Calculations on ClF3 adsorbed on bare TiN(100) (coverage 0.86 per nm², reacted: split into Cl (on Ti) and 3 × F (on Ti), 3 Cl-F bonds opened) with r²SCAN+rVV10 yield a summed Bader charge over the original adsorbate atoms of -2.60 e and an adsorption-induced work function change of 2.19 eV.